Rh5Ga6 (Immm, no. 71) | r2SCAN | plasma frequency 4.16 eV | Fermi velocity vF (rms) 5.68 ×10⁵ m/s | λ × ρ0 17.5 ×10⁻¹⁶ Ω m² | ωp,min 3.21 eV | maximum Drude plasma frequency 5.52 eV | ρ0λ along the best axis 9.82 ×10⁻¹⁶ Ω m²
SnSb11 (P3m1, no. 156) | r²SCAN+rVV10 | plasma frequency 3.03 eV | Fermi velocity vF (rms) 6.73 ×10⁵ m/s | λ × ρ0 38.2 ×10⁻¹⁶ Ω m² | ωp,min 2.68 eV | maximum Drude plasma frequency 3.19 eV | ρ0λ along the best axis 34.3 ×10⁻¹⁶ Ω m²
Cu2Au4Ga (I4/mmm, no. 139) | r2SCAN | plasma frequency 6.63 eV | Fermi velocity vF (rms) 9.71 ×10⁵ m/s | λ × ρ0 11.2 ×10⁻¹⁶ Ω m² | ωp,min 6.34 eV | maximum Drude plasma frequency 6.77 eV | ρ0λ along the best axis 10.9 ×10⁻¹⁶ Ω m²
Ti3Ni4Si4 (Immm, no. 71) | r2SCAN | plasma frequency 1.29 eV | Fermi velocity vF (rms) 2.69 ×10⁵ m/s | λ × ρ0 90.4 ×10⁻¹⁶ Ω m² | ωp,min 0.93 eV | maximum Drude plasma frequency 1.55 eV | ρ0λ along the best axis 65.3 ×10⁻¹⁶ Ω m²
CuNiSeS (R3m) | r2SCAN | plasma frequency 3.37 eV | Fermi velocity vF (rms) 3.39 ×10⁵ m/s | λ × ρ0 15.6 ×10⁻¹⁶ Ω m² | ωp,min 2.17 eV | maximum Drude plasma frequency 3.83 eV | ρ0λ along the best axis 12.4 ×10⁻¹⁶ Ω m²
RuIr2Cu (P4/mmm, no. 123) | r2SCAN | plasma frequency 7.04 eV | Fermi velocity vF (rms) 5.54 ×10⁵ m/s | λ × ρ0 5.92 ×10⁻¹⁶ Ω m² | ωp,min 5.90 eV | maximum Drude plasma frequency 7.55 eV | ρ0λ along the best axis 5.09 ×10⁻¹⁶ Ω m²
ZrPd6Al5 (Cmmm, no. 65) | r2SCAN | plasma frequency 4.29 eV | Fermi velocity vF (rms) 5.50 ×10⁵ m/s | λ × ρ0 16.0 ×10⁻¹⁶ Ω m² | ωp,min 3.07 eV | maximum Drude plasma frequency 5.07 eV | ρ0λ along the best axis 11.7 ×10⁻¹⁶ Ω m²
Ti2V11 (R-3m, no. 166) | r2SCAN | plasma frequency 2.37 eV | Fermi velocity vF (rms) 1.71 ×10⁵ m/s | λ × ρ0 16.8 ×10⁻¹⁶ Ω m² | ωp,min 1.80 eV | maximum Drude plasma frequency 2.61 eV | ρ0λ along the best axis 14.4 ×10⁻¹⁶ Ω m²
TiFeZn (I4mm, no. 107) | r2SCAN | plasma frequency 3.86 eV | Fermi velocity vF (rms) 3.45 ×10⁵ m/s | λ × ρ0 12.9 ×10⁻¹⁶ Ω m² | ωp,min 2.22 eV | maximum Drude plasma frequency 4.46 eV | ρ0λ along the best axis 9.67 ×10⁻¹⁶ Ω m²
YAg5 (C2/m, no. 12) | r2SCAN | plasma frequency 5.24 eV | Fermi velocity vF (rms) 6.89 ×10⁵ m/s | λ × ρ0 13.1 ×10⁻¹⁶ Ω m² | ωp,min 4.73 eV | maximum Drude plasma frequency 5.81 eV | ρ0λ along the best axis 11.1 ×10⁻¹⁶ Ω m²
La5NiPb3 (P63/mcm) | r2SCAN | plasma frequency 1.59 eV | Fermi velocity vF (rms) 1.99 ×10⁵ m/s | λ × ρ0 44.3 ×10⁻¹⁶ Ω m² | ωp,min 1.24 eV | maximum Drude plasma frequency 2.12 eV | ρ0λ along the best axis 27.0 ×10⁻¹⁶ Ω m²
La2Zn7In (P-4m2, no. 115) | r2SCAN | plasma frequency 4.52 eV | Fermi velocity vF (rms) 5.25 ×10⁵ m/s | λ × ρ0 13.8 ×10⁻¹⁶ Ω m² | ωp,min 3.70 eV | maximum Drude plasma frequency 4.88 eV | ρ0λ along the best axis 12.2 ×10⁻¹⁶ Ω m²
Zn3Al (C2/m, no. 12) | r2SCAN | plasma frequency 10.56 eV | Fermi velocity vF (rms) 15.4 ×10⁵ m/s | λ × ρ0 6.99 ×10⁻¹⁶ Ω m² | ωp,min 9.87 eV | maximum Drude plasma frequency 11.08 eV | ρ0λ along the best axis 6.54 ×10⁻¹⁶ Ω m²
Hf3NbZn12 (P4/mmm, no. 123) | r2SCAN | plasma frequency 4.18 eV | Fermi velocity vF (rms) 4.41 ×10⁵ m/s | λ × ρ0 13.9 ×10⁻¹⁶ Ω m² | ωp,min 3.62 eV | maximum Drude plasma frequency 4.44 eV | ρ0λ along the best axis 12.0 ×10⁻¹⁶ Ω m²
La2Ti3VO10 (C222, no. 21) | r²SCAN+U | plasma frequency 1.46 eV | Fermi velocity vF (rms) 3.68 ×10⁵ m/s | λ × ρ0 86.4 ×10⁻¹⁶ Ω m² | ωp,min 0.05 eV | maximum Drude plasma frequency 1.81 eV | ρ0λ along the best axis 56.3 ×10⁻¹⁶ Ω m²
ZrVAs (P2_1/m, no. 11) | r2SCAN | plasma frequency 1.22 eV | Fermi velocity vF (rms) 2.12 ×10⁵ m/s | λ × ρ0 73.6 ×10⁻¹⁶ Ω m² | ωp,min 1.09 eV | maximum Drude plasma frequency 1.32 eV | ρ0λ along the best axis 60.1 ×10⁻¹⁶ Ω m²
TaCrGaC (P-3m1) | r2SCAN | plasma frequency 2.92 eV | Fermi velocity vF (rms) 3.64 ×10⁵ m/s | λ × ρ0 23.7 ×10⁻¹⁶ Ω m² | ωp,min 1.04 eV | maximum Drude plasma frequency 3.49 eV | ρ0λ along the best axis 16.7 ×10⁻¹⁶ Ω m²
PdAg2Zn9 (P-1) | r2SCAN | plasma frequency 7.00 eV | Fermi velocity vF (rms) 11.1 ×10⁵ m/s | λ × ρ0 11.7 ×10⁻¹⁶ Ω m² | ωp,min 6.44 eV | maximum Drude plasma frequency 7.53 eV | ρ0λ along the best axis 10.5 ×10⁻¹⁶ Ω m²
Fe3B4 (Immm) | r2SCAN | plasma frequency 3.51 eV | Fermi velocity vF (rms) 3.74 ×10⁵ m/s | λ × ρ0 15.7 ×10⁻¹⁶ Ω m² | ωp,min 1.72 eV | maximum Drude plasma frequency 4.89 eV | ρ0λ along the best axis 8.24 ×10⁻¹⁶ Ω m²
Ba5MgAu2 (I4/mcm) | r2SCAN | plasma frequency 1.49 eV | Fermi velocity vF (rms) 2.03 ×10⁵ m/s | λ × ρ0 48.6 ×10⁻¹⁶ Ω m² | ωp,min 1.40 eV | maximum Drude plasma frequency 1.54 eV | ρ0λ along the best axis 46.7 ×10⁻¹⁶ Ω m²
Er6Ni2Sn (Immm, no. 71) | r2SCAN | plasma frequency 1.63 eV | Fermi velocity vF (rms) 1.79 ×10⁵ m/s | λ × ρ0 36.1 ×10⁻¹⁶ Ω m² | ωp,min 1.53 eV | maximum Drude plasma frequency 1.68 eV | ρ0λ along the best axis 31.8 ×10⁻¹⁶ Ω m²
HfCoNiAl (F-43m, no. 216) | r2SCAN | plasma frequency 3.49 eV | Fermi velocity vF (rms) 5.76 ×10⁵ m/s | λ × ρ0 25.0 ×10⁻¹⁶ Ω m² | spin polarization P of the electric current 99 %
Y3MgRu (Fmmm, no. 69) | r2SCAN | plasma frequency 2.68 eV | Fermi velocity vF (rms) 2.74 ×10⁵ m/s | λ × ρ0 21.0 ×10⁻¹⁶ Ω m² | ωp,min 2.06 eV | maximum Drude plasma frequency 2.97 eV | ρ0λ along the best axis 17.7 ×10⁻¹⁶ Ω m²
WRuZn (P4/nmm, no. 129) | r2SCAN | plasma frequency 3.21 eV | Fermi velocity vF (rms) 4.63 ×10⁵ m/s | λ × ρ0 23.4 ×10⁻¹⁶ Ω m² | ωp,min 1.52 eV | maximum Drude plasma frequency 3.79 eV | ρ0λ along the best axis 16.6 ×10⁻¹⁶ Ω m²